DFT-r2SCAN gives Σ3 (111)[1-10] symmetric tilt grain boundary in fcc Cu (remark: this method missed its lab check; sensitive to the k-points) a GB energy of 0.024 J/m^2 and a V_exc/A of 0.00 Å. RPBE predicts that the (31-41) twin boundary in hcp Ru (remark: the same calculation in r2SCAN missed its lab check) has a GB energy of 1.850 J/m^2. DFT-r2SCAN predicts that the Σ11 (441)/(-2-25)[1-10] asymmetric tilt grain boundary in CsCl-type RuAl (remark: not checked against measurements) has a GB energy of 1.722 J/m^2 and an excess volume divided by interface area, δV of 0.26 Å. DFT-r2SCAN predicts that the Σ35 (513)[11-2] symmetric tilt grain boundary in L12 Al3Sc (remark: not checked against measurements) has a GB energy of 1.057 J/m^2 and an excess volume divided by interface area, δV of 0.42 Å.